{"compound": "am-SiO₂ with 4.1 F per nm² of surface", "system": "etch step (*O)SiF3 + Cl(g) → *O• + SiClF3(g) (Cl• breaking the last Si-O back bond, from the Si side; once the site has reacted with 1 HF), four-coordinate silicon site, initial bond distances 1.56, 1.56 and 1.57 Å to fluorine and 1.60 Å to oxygen, 1.45 nm² cell", "method": "transition-state theory on HSE06-D3(BJ)//r2SCAN+rVV10", "remark": "this method missed its lab check on barriers; one patch of a glass that a learned potential made; one site of one small amorphous model; semilocal DFT tends to lower or remove radicals' barriers; the products lie above the transition state; the surface is metastable, as it has a lower form", "log10 of the rate constant (s⁻¹) from the adsorbed state at 25 °C": -7.3, "log10 of the rate constant (s⁻¹) from the adsorbed state at 250 °C": 0.9}
{"compound": "clean InAs (111)B substrate with the (2×2) surface structure", "system": "reaction AsH2C(CH3)3(g) → AsHC(CH3)3* + H* (dissociative adsorption) at two atoms of one trimer (bare As and bare As), surface cell area 1.92 nm²", "method": "transition-state theory on ωB97M-V//r2SCAN+rVV10", "remark": "r2SCAN+rVV10 missed its lab check on barriers", "log10 of the rate constant in s⁻¹ from the adsorbed state at 400 °C": -4.6, "log10 of the rate constant in s⁻¹ from the adsorbed state at 550 °C": -1.4, "log10 of the rate constant in s⁻¹ from the adsorbed state at 700 °C": 0.8}
{"compound": "fluorinated wurtzite ZnO (101̄0) surface with an F coverage of 11.9 nm⁻²", "system": "ligand transfer F* + Sn(CH3)4 → CH3* + SnF(CH3)3, which hands CH3 to a top Zn atom (originally bonded to 4 F and 1 O), surface unit cell of 1.34 nm²", "method": "transition-state theory on HSE06-D3(BJ)//r2SCAN+rVV10", "remark": "r2SCAN+rVV10 missed its lab check on barriers; the products lie above the transition state; the surface is metastable, as it has a lower form", "log10 of the rate constant (s⁻¹) from the adsorbed state at 150 °C": 1.6, "log10 of the rate constant (s⁻¹) from the adsorbed state at 250 °C": 3.7, "log10 of the rate constant (s⁻¹) from the adsorbed state at 350 °C": 5.2}
{"compound": "otherwise clean Ge(001)-2×1", "system": "reaction SiH2Cl* → SiH2* + Cl* (decomposition of an adsorbed fragment; the group's Cl moves to a surface Ge atom that is bonded to its site, and its Si atom bonds to a surface Ge atom that is bonded to its site) at neighbouring atoms of two dimers in one row (Ge-SiH2Cl and Ge-Cl), 2.56 nm² cell", "method": "transition-state theory on RPBE//r2SCAN+rVV10", "remark": "r2SCAN+rVV10 missed its lab check on barriers; the reference surface relaxed to a lower form", "common logarithm of the reaction rate constant over the barrier (s⁻¹) at T = 300 °C": 5.4, "common logarithm of the reaction rate constant over the barrier (s⁻¹) at T = 400 °C": 6.5, "common logarithm of the reaction rate constant over the barrier (s⁻¹) at T = 500 °C": 7.2}
{"compound": "otherwise saturated H/Si(001)-(2×1) surface", "system": "reaction Ge2H5* + H* → GeH2* + GeH4(g) (elimination from an adsorbed fragment; the group's GeH3 leaves with the other site's H, and its Ge atom bonds to that site) at the two atoms of one dimer (Ge-Ge2H5 and Ge-H), 2.36 nm² surface cell", "method": "transition-state theory on HSE06-D3(BJ)//r2SCAN+rVV10", "remark": "not checked against measurements; this method's largest rise lies between other states", "decadic logarithm of the unimolecular rate constant in s⁻¹ for barrier crossing at 400 °C": -2.8, "decadic logarithm of the unimolecular rate constant in s⁻¹ for barrier crossing at 600 °C": 1.2, "decadic logarithm of the unimolecular rate constant in s⁻¹ for barrier crossing at 800 °C": 3.7, "decadic logarithm of the unimolecular rate constant in s⁻¹ for barrier crossing at 1000 °C": 5.4}
{"compound": "non-crystalline Si₃N₄ with surface concentrations [NH₂] = 4.3 nm⁻² and [NH] = 4.3 nm⁻²", "system": "etch step (*N)2Si(OH)2 + H2O(g) + H2O(g) → (*N)Si(OH)3 + *NH + H2O(g) (H2O breaking the Si-N back bond, with a second H2O as the proton's relay; once the site has reacted with 1 H2O), at the Si atom initially bonded to two O (1.63, 1.66 Å) and two N (1.75, 1.79 Å), 1.75 Å bond cleaved, 1.16 nm² surface cell", "method": "transition-state theory on r2SCAN+rVV10", "remark": "this method missed its lab check on barriers; its edge-sharing tetrahedra may be unusually reactive; one patch of a glass that a learned potential made; one site of one small amorphous model; the surface is metastable, as it has a lower form", "log10 of the rate constant in s⁻¹ for reaction from the adsorbed state at 25 °C": -18.3, "log10 of the rate constant in s⁻¹ for reaction from the adsorbed state at 250 °C": -5.5, "log10 of the rate constant in s⁻¹ for reaction from the adsorbed state at 600 °C": 1.2}
{"compound": "Si(110) with H termination away from the reaction site", "system": "reaction SiCl4(g) → SiCl3* + Cl* (dissociative adsorption) at two top atoms that face each other across a trough (bare Si and bare Si), surface cell area 1.25 nm²", "method": "transition-state theory on r2SCAN+rVV10", "remark": "this method missed its lab check on barriers", "log10 of the rate constant in s⁻¹ from the adsorbed state at 800 °C": 9.3}
{"compound": "AlN(101̄0) with every surface Al capped by one OH and every surface N by one H", "system": "reaction O-H* + AlMe3 → O-AlMe2* + CH4 (first ligand exchange), 0.93 nm² surface cell", "method": "transition-state theory on r2SCAN+rVV10", "remark": "this method missed its lab check on barriers", "log10 of the rate constant (s⁻¹) for reaction from the adsorbed state at 100 °C": 4.8, "log10 of the rate constant (s⁻¹) for reaction from the adsorbed state at 200 °C": 6.5, "log10 of the rate constant (s⁻¹) for reaction from the adsorbed state at 300 °C": 7.6, "log10 of the rate constant (s⁻¹) for reaction from the adsorbed state at 400 °C": 8.4}
{"compound": "Ti(0001) with 0.8 I per nm² on its terrace", "system": "etch step *TiI3 + *I → TiI4(g) (the Ti is an adatom, and takes I from the terrace), 1.19 nm² cell", "method": "transition-state theory on rev-vdW-DF2//r2SCAN+rVV10", "remark": "not checked against measurements; its electronic state is in doubt; r2SCAN+rVV10's magnetism here may be an artefact; the products lie above the transition state", "log10(k [s⁻¹]) of the activated step at 25 °C": 5.5, "log10(k [s⁻¹]) of the activated step at 250 °C": 8.5, "log10(k [s⁻¹]) of the activated step at 600 °C": 10.1}
{"compound": "H-covered Si0.25Ge0.75(001)-2×1, strained to the lattice of Si (−3.0%)", "system": "reaction H* + H* → H2(g) (recombinative desorption) at neighbouring atoms of two dimers in one row (Si-H and Si-H), 2.36 nm² surface cell", "method": "transition-state theory on r2SCAN+rVV10", "remark": "this method missed its lab check on barriers; one random arrangement of the alloy", "decadic logarithm of the unimolecular rate constant in s⁻¹ for barrier crossing at 300 °C": -6.2, "decadic logarithm of the unimolecular rate constant in s⁻¹ for barrier crossing at 400 °C": -3.1, "decadic logarithm of the unimolecular rate constant in s⁻¹ for barrier crossing at 500 °C": -0.8}
{"compound": "Ge(110) with H termination away from the reaction site", "system": "reaction F* + H* → HF(g) (recombinative desorption) at two top atoms that face each other across a trough (Ge-F and Sn-H), surface cell area 1.36 nm²", "method": "transition-state theory on HSE06-D3(BJ)//r2SCAN+rVV10 with a ωB97M-V cluster correction", "remark": "r2SCAN+rVV10 missed its lab check on barriers; the products lie above the transition state", "common logarithm of the reaction rate constant over the barrier (s⁻¹) at T = 300 °C": 0.8, "common logarithm of the reaction rate constant over the barrier (s⁻¹) at T = 400 °C": 2.6, "common logarithm of the reaction rate constant over the barrier (s⁻¹) at T = 500 °C": 3.9}
{"compound": "clean monoclinic ZrO₂(001) surface", "system": "etch step *OH + *OH → *O + H2O(g) (H2O forming from OH and a neighbouring OH; once the site has reacted with 2 HF), 1.07 nm² supercell", "method": "transition-state theory on r2SCAN+rVV10", "remark": "not checked against measurements; the initial surface may have a lower form; the products lie above the transition state; the surface is metastable, as it has a lower form", "decadic logarithm of the rate coefficient in s⁻¹ for passage over the barrier at 25 °C": -4.8, "decadic logarithm of the rate coefficient in s⁻¹ for passage over the barrier at 250 °C": 2.9, "decadic logarithm of the rate coefficient in s⁻¹ for passage over the barrier at 600 °C": 7.0}
{"compound": "unpassivated Al(111) surface", "system": "reaction Pt(MeCp)Me3 → Pt(MeCp)Me2* + Me* (dissociative adsorption), surface cell area 1.10 nm²", "method": "transition-state theory on rev-vdW-DF2//r2SCAN+rVV10", "remark": "r2SCAN+rVV10 missed its lab check on barriers; a barrierless path may exist; a higher saddle may lie on the way; a lower path may exist", "log10 of the rate constant in s⁻¹ from the adsorbed state at 100 °C": 10.7, "log10 of the rate constant in s⁻¹ from the adsorbed state at 200 °C": 11.2, "log10 of the rate constant in s⁻¹ from the adsorbed state at 300 °C": 11.6, "log10 of the rate constant in s⁻¹ from the adsorbed state at 400 °C": 11.9}
{"compound": "otherwise clean GaAs(111)A-2×2", "system": "reaction C2H5* + H* → C2H6(g) (recombinative desorption) at two bonded surface atoms (Ga-C2H5 and As-H), 1.66 nm² cell", "method": "transition-state theory on ωB97M-V//r2SCAN+rVV10", "remark": "r2SCAN+rVV10 missed its lab check on barriers; a higher saddle may lie on the way", "common logarithm of the reaction rate constant over the barrier (s⁻¹) at T = 400 °C": 0.8, "common logarithm of the reaction rate constant over the barrier (s⁻¹) at T = 550 °C": 3.1, "common logarithm of the reaction rate constant over the barrier (s⁻¹) at T = 700 °C": 4.6}
{"compound": "HfOF₂ in the amorphous phase", "system": "ligand transfer F* + Sn(acac)2 → acac* + SnF(acac), which hands acac to a top Hf atom (originally bonded to 6 F), surface unit cell of 1.39 nm²", "method": "transition-state theory on rev-vdW-DF2//r2SCAN+rVV10", "remark": "r2SCAN+rVV10 missed its lab check on barriers; a lower path may exist; one site of one small amorphous model; the products lie above the transition state", "log10 of the rate constant (s⁻¹) from the adsorbed state at 150 °C": 10.5, "log10 of the rate constant (s⁻¹) from the adsorbed state at 250 °C": 10.9, "log10 of the rate constant (s⁻¹) from the adsorbed state at 350 °C": 11.2}
{"compound": "W(110) with a terrace I density of 0.9 per nm²", "system": "etch step *W + *I → WI(g) (the W is an adatom, and takes I from the terrace), surface unit cell of 1.13 nm²", "method": "transition-state theory on rev-vdW-DF2//r2SCAN+rVV10", "remark": "not checked against measurements; a higher saddle may lie on the way; the products lie above the transition state; the saddle may be that of another motion", "log10(k [s⁻¹]) of the activated step at 25 °C": 1.1, "log10(k [s⁻¹]) of the activated step at 250 °C": 6.0, "log10(k [s⁻¹]) of the activated step at 600 °C": 8.6}